{"compound": "clean Ru(0001)", "system": "band of the antisymmetric deformation of CH3 bonded to Ru and Si (mixed with the antisymmetric deformation of CH3 bonded to Si; the higher in wavenumber of 2 such; 2 modes per cell) at the reacting site after the step SiHMe3 → SiMe3* + H*, computational cell 1.0 nm² in area", "method": "rev-vdW-DF2", "remark": "such values missed their lab check in r2SCAN+rVV10; the product may have lower forms", "intensity-weighted band centre (harmonic) [cm^-1]": 1388}
{"compound": "beta-trisilicon tetranitride", "system": "H in an interstitial position complexed with Si on the N site, on N bonded to 3 Si at 1.74 Å on average, magnetization 0 μB per cell at charge +2 and 1 μB per cell at charge +1, not the lowest-energy form at charge +2", "method": "DD-r2SCAN + one-dimensional multiphonon theory with HSE06 coupling", "remark": "one charge is never the lowest (negative U); the pair isn't bound at some charges; such values missed their lab check badly, and real capture can be far faster", "hole capture cross-section σp at room temperature via direct multiphonon emission, defect charge q = +1 before capture [cm²]": 6.1e-19}
{"compound": "aluminium nitride (AlN)", "space_group": "#186", "system": "(10-10) cleavage through a layer of substitutional Ge on Al sites, hexagonal wurtzite, germanium sheet concentration 1.62 atoms per nm² or 1 for every 4 primitive 2D cells, uncharged cell, split between atomic planes spaced 1.79 Å, each surface exposing both Al and N", "method": "DFT-r2SCAN", "energy per unit area to pull the two half-crystals rigidly apart by 0.25 Å [J/m2]": 0.510, "energy per unit area to pull the two half-crystals rigidly apart by 0.45 Å [J/m2]": 1.252, "energy per unit area to pull the two half-crystals rigidly apart by 0.65 Å [J/m2]": 2.021, "energy per unit area to pull the two half-crystals rigidly apart by 0.9 Å [J/m2]": 2.878, "energy per unit area to pull the two half-crystals rigidly apart by 1.4 Å [J/m2]": 4.074, "energy per unit area to pull the two half-crystals rigidly apart by 2.2 Å [J/m2]": 4.895}
{"compound": "a 4-atom Nb cluster on bare TiN(111), ending in Ti", "system": "lowest heaped or upright form", "method": "DFT-PBEsol", "remark": "includes a change of the slab's own moment; the slab's magnetism may be an artefact", "shortest Nb-Nb distance in the cluster [angstrom]": 2.35, "shortest distance to a surface Ti atom [angstrom]": 2.72, "cluster net charge from Bader analysis [e]": -1.02, "cluster net spin magnetic moment from Hirshfeld analysis [μ_B]": 0.0, "adhesion energy of the cluster to the support, without cluster relaxation energy (positive = attractive) [eV]": 12.42}
{"compound": "metallic silver (Ag)", "system": "vacancy-mediated Nb diffusion on the Ag sublattice, path: the lowest for long-range travel", "method": "RPBE", "remark": "a rival form or path lies close; the same calculation in PBEsol missed its lab check", "lowest principal value of the migration dipole tensor, P_saddle − ⟨P_ground⟩ with the ground state averaged over its orientations (positive when it dilates the lattice) [eV]": -2.2, "middle eigenvalue of ΔP = P_saddle − ⟨P_ground state⟩, with ⟨ ⟩ the average over orientations (positive for lattice expansion) [eV]": 0.0, "largest principal value of the saddle-point elastic dipole tensor relative to the orientationally averaged ground-state dipole tensor (positive for lattice expansion) [eV]": 4.5}
{"compound": "Pt(111)-supported Re6 cluster", "system": "energetically best mounded or standing shape", "method": "r2SCAN+rVV10", "remark": "the program warned about an electronic state", "shortest Re-Re distance in the cluster [angstrom]": 2.33, "shortest distance to a surface Pt atom [angstrom]": 2.55, "cluster net charge from Bader analysis [e]": 2.09, "cluster net spin magnetic moment from Hirshfeld analysis [μ_B]": 1.8, "adhesion energy of the cluster to the support, without cluster relaxation energy (positive = attractive) [eV]": 18.16}
{"compound": "alpha-quartz silicon(IV) oxide", "space_group": "#154", "system": "Li in an interstitial position complexed with C substituting for O, μ_tot(q = +1) = 2 μB, μ_tot(q = 0) = 1 μB, q = 0 in a metastable atomic configuration", "method": "HISS", "remark": "the pair isn't bound at some charges; such barriers missed their lab check, and real ones can be far lower", "Marcus barrier for conduction-band electron capture by the +1 charge state [eV]": 2.03, "classical hole capture barrier at charge 0 from the configuration coordinate diagram [eV]": 1.85, "activation barrier for capture of a hole at charge 0, Marcus model [eV]": 1.46}
{"compound": "bilayer of a-Al2O3 on top of a-InGaZnO4", "system": "added W atom (bonded to 6 O at 1.78 to 2.28 Å; 6.7 Å into the amorphous InGaZnO4 from the interface) at W on Ga's site with added H (charge +4; 6.7 Å into the amorphous InGaZnO4 from the interface) in a stack", "method": "DFT-HSE06", "remark": "one small model of the interface; includes a wider rearrangement of the stack", "q_W (IAO, ground state) [e]": 1.98}
{"compound": "Ir(111), with a quarter layer of O in fcc hollows (2×2)", "system": "B atom (bonded to 3 C, and to O of the surface) of intact adsorbed BMe3, coverage 0.98 per nm²", "method": "r2SCAN on r2SCAN+rVV10 geometries", "ground-state Bader charge of B [e]": 2.01, "B Bader charge (core-hole state, incl. hole charge) [e]": 0.38, "Bader electrons gained by the adsorbate upon core-hole creation (overestimates the charge transfer)": 0.53}
{"compound": "V_O near the interfaces of SiO2 on polar-terminated Al0.25Ga0.75N", "system": "Al0.25Ga0.75N(000-1)/a-SiO2, N face, interface 2, 1.4 Å into a-SiO2, site coordinated by 2 Si", "method": "DFT-HSE06", "remark": "one site in one model; a metastable level; not converged with the cell's size; this method missed its lab check", "(+2/+1) charge transition level above the VBM of Al0.25Ga0.75N [eV]": 2.55, "trap level (+2/+1) below EC of Al0.25Ga0.75N [eV]": 1.17, "defect level (+2/+1) above EV of a-SiO2 [eV]": 3.41, "trap depth below the conduction band of amorphous SiO2, +2/+1 transition [eV]": 4.06}
{"compound": "ferroelectric Pca21-phase Hf0.5Zr0.5O2 with uncompensated V_O (3.12% of O sites)", "system": "epitaxially strained to the (111) plane of the polar phase at 0% biaxial strain, in its own lowest-energy orientation, single Hf16Zr16O62 SQS", "method": "HSE06 on r2SCAN+rVV10 geometries", "remark": "not checked against measurements", "ΔE vs. polar Pca21 film [meV per formula unit]": 0.0}
{"compound": "P replacing Mo at the coincidence heterointerface of the tetragonal polymorph of MoSi2, (110) face, and the N-terminated (0001) face of WC-prototype TaN", "system": "area per solute 0.71 nm², supercell with 4:9 surface cells, rotation angle 0.1°, in-plane strains in TaN of 2.8% and 2.5%", "method": "DFT-PBEsol", "remark": "the same calculation in r2SCAN missed its lab check; an idealized interface, with no sites tried inside the TaN; the fracture surfaces are metastable", "change in Griffith work of interfacial separation per solute atom (Rice-Wang, negative if embrittling), solute on the TaN fracture surface [eV]": -2.36}
{"compound": "sapphire (aluminum(III) oxide)", "system": "Ge substituting for Al complexed with Ga substituting for Al, charge 0, spin 1/2, about C3 symmetry, nucleus: Ge with 6 O at 1.97 to 2.12 Å, part of the defect and with the most spin", "method": "DFT-HSE06", "remark": "this charge is never the stable one; the isotropic part lacks core polarization", "⁷³Ge hyperfine principal value A1 (ordered by increasing magnitude) [MHz]": -1643, "⁷³Ge hyperfine principal value A2 (ordered by magnitude) [MHz]": -1643, "⁷³Ge principal hyperfine coupling constant (largest in magnitude) [MHz]": -1645}
{"compound": "gallium monophosphide (GaP)", "system": "Pt substituting for Ga, charge -2, spin 1/2, about Cs symmetry, nucleus: P with 4 Ga at 2.35 to 2.38 Å, 5.87 Å from the atom with the most spin, mean of 4 alike", "method": "DFT-HSE06", "remark": "the isotropic part lacks core polarization", "³¹P principal hyperfine coupling constant (smallest in magnitude) [MHz]": 42.5, "intermediate-magnitude principal value of the ³¹P hyperfine tensor [MHz]": 43.2, "largest-magnitude eigenvalue of A(³¹P) [MHz]": 65.2}
{"compound": "P substituting for Al at the coincidence interface of NiAl(110) with two sheets of graphene", "system": "one solute atom per 1.04 nm², matched at 9:20 surface cells, rotated by 30°, graphene strained by 0.8% and -1.2%", "method": "rev-vdW-DF2", "remark": "not checked against measurements; an idealized interface, with no sites tried inside the graphene", "solute binding energy at the most stable site relative to a substitutional site in bulk NiAl, negative if bound [eV]": -0.98}
{"compound": "Si on Pd's site in amorphous Pd80Si20", "system": "mean over sites", "method": "DFT-r2SCAN", "remark": "not checked against measurements; a learned potential made the glass; only 2 sites gave a value; sites were chosen for an easy hop of the host's atom", "Em into a neighbouring V_Pd [eV]": 0.48}
{"compound": "β-gallium sesquioxide", "space_group": "#12", "system": "Cl substituting for O complexed with Be substituting for Ga, charge +1, spin 1/2, on the Ga site with 4 O at a mean 1.84 Å and the O site with 3 Ga at a mean 1.91 Å, about C1 symmetry, nucleus: Cl with 1 Be at 2.15 Å and 2 Ga at 2.36 to 2.40 Å, part of the defect, 2.89 Å from the atom with the most spin", "method": "PBEsol on HSE06 geometries", "CQ(³⁵Cl) [MHz]": 15.6, "N↑ − N↓ in the atom's Voronoi cell [electrons]": 0.035}
{"compound": "Y diffusing along the Σ11 (113)[1-10] STGB of fcc Rh", "method": "DFT-r2SCAN", "remark": "this method missed its lab check", "activation energy for diffusion along [1-10] (including any defect formation energy) [eV]": 2.64, "activation energy for diffusion along [33-2] (including any defect formation energy) [eV]": 3.12, "change in diffusion activation energy from bulk to boundary (direction of lowest activation energy) [eV]": -0.49, "minimum Qgb plus segregation energy, relative to lattice diffusion [eV]": -1.22}
{"compound": "gaseous GeH(OH)3", "system": "name: trihydroxygermane", "method": "G0W0@ωB97X-D3(BJ)//ωB97X-D3(BJ)", "remark": "not checked against measurements", "ionization energy of occupied level 9, counted from the highest, degenerate levels grouped [eV]": 31.0, "ionization energy of occupied level 10, counted from the highest, degenerate levels grouped [eV]": 31.8}
{"compound": "CH2C(CH)NH2 on θ-CuAl2(101), Al/Cu termination", "method": "RPBE//rev-vdW-DF2", "remark": "the same calculation in rev-vdW-DF2 missed its lab check; the surface itself rearranges", "formation energy taking CH4(g), NH3(g) and H2(g) as reference states [eV]": 4.28}
{"compound": "gallium mononitride (GaN)", "system": "P substituting for N complexed with Mn substituting for Ga, charge 0, spin 2, about C3v symmetry, nucleus: Mn with 3 N at 1.99 Å and 1 P at 2.24 Å, part of the defect and with the most spin", "method": "r2SCAN on HSE06 geometries", "N↑ − N↓ in the atom's Voronoi cell [electrons]": 3.752}
{"compound": "otherwise clean GaAs(001) c(4×4)α", "system": "reaction H2(g) + Cl* → H* + HCl(g) (exchange with a surface group; the molecule's H atom bonds to the surface group's Cl atom, and the rest of the molecule stays on the surface) at a surface Ga atom, H adsorbed on an adjacent As atom, dimer at the centre of its block, A = 1.28 nm²", "method": "r2SCAN+rVV10", "TS distance between the H and Cl atoms that become bonded [angstrom]": 1.54, "d(H–H) at the TS (bond cleaved) [angstrom]": 1.10, "TS bond length of the Ga–Cl bond that is cleaved [angstrom]": 2.50, "lower bound on the size of the imaginary frequency along the reaction coordinate at the TS [cm^-1]": 884}
{"compound": "gaseous Zr(NMe2)3", "system": "name: tris(dimethylamido)zirconium", "method": "G0W0@ωB97X-D3(BJ)//ωB97X-D3(BJ)", "remark": "not checked against measurements", "ionization energy of occupied level 13, counted from the highest, degenerate levels grouped [eV]": 22.7, "ionization energy of occupied level 14, counted from the highest, degenerate levels grouped [eV]": 26.8, "ionization energy of occupied level 15, counted from the highest, degenerate levels grouped [eV]": 35.4}
{"compound": "decomposition of chemisorbed or physisorbed SiF3 to surface-bound SiF2 and F on Si/Ti-terminated Ti5Si3(0001)", "method": "RPBE//rev-vdW-DF2", "remark": "the program warned about an electronic state", "activation energy from the adsorbed reactant [eV]": 1.00}